Calculated properties

Compound, Symmetry, Case, Functional, Ionization potential (IP) [eV]
(11-20)-oriented Pb2SeTe surface, No. 166, 8.9 Å thick layer, DFT-PBEsol, 4.8
(100)-oriented CuBiSCl2 surface, No. 63, 8.0 Å thick layer, DFT-PBE, 5.3